Calculated properties

Q: What does GGA-PBEsol give for monoclinic SnGe2S6 in C2/c, no. 15 (remark: doubtful)?
A: The directional harmonic mean hole mass ⟨1/m_h*⟩⁻¹ is 1.012 m₀.

Task: estimate the LDA result for trigonal Rb4Se3S in P3m1, no. 156.
Answer: directional harmonic mean hole mass ⟨1/m_h*⟩⁻¹ 0.763 m₀, Voigt–Reuss–Hill shear modulus 9.21 GPa, Hill Young's modulus E_H 23.66 GPa, elastic stiffness coefficient c11 39.85 GPa and elastic stiffness coefficient c12 23.92 GPa